Computed values

Hf₂ZrSnS₈ in P2/m was studied in r2SCAN+rVV10 (remark: doubtful), where its CBM effective mass equals 0.46 m_0. Within DFT-PBEsol, SnGe4SiN8 in Pm (+3.6% shear strain between [100] and [010]) is found to have a CBM effective mass of 0.26 m_0. Within DFT-HSE06, CsNa2BiSe4 in I-42m is found to have a CBM effective mass of 0.79 m_0. Within DFT (LDA), Mg₂Pb₂P₃As in C2 (remark: doubtful: the gap is so narrow that the bands may be inverted) is found to have a CBM effective mass of 0.04 m_0.